Computed values

At the PBE level, GeSiCSn [P3m1] shows a D(E) averaged from about 0.2 eV below to about 0.2 eV above EF of 0.068 states/eV per atom.